- ZnO, complex formed by a copper dopant on a zinc site and a magnesium dopant on a zinc site, charge +1, spin 1, about C1 symmetry, nucleus: Zn with 4 O at 1.95 to 2.04 Å, 3.31 Å from the atom with the most spin: r²SCAN on HSE06 geometries (remark: the isotropic part lacks core polarization) ⁶⁷Zn isotropic hyperfine interaction A_iso -4.17 MHz, axial hyperfine parameter b(⁶⁷Zn) (where A∥ = a + 2b) -0.50 MHz